| crystal | system | functional | remark | nuclear quadrupole coupling constant C_Q of ¹⁷O [MHz] |
|---|---|---|---|---|
| melt-quenched amorphous InGaZnO4 (quench rate 270 K/ps) | O atom (bonded to 1 In and 2 Ga; 3.98 Å from the defect) at an O vacancy holding two H (charge +2; as one H on metal and a hydroxyl; the missing O was bonded to 2 In and 2 Ga; nearest metals Ga at 1.8 Å, In at 2.0 Å, Ga at 2.4 Å, In at 2.6 Å and In at 3.7 Å) | LAK on r2SCAN geometries | such values missed their lab check; a learned potential made the glass | 5.17 |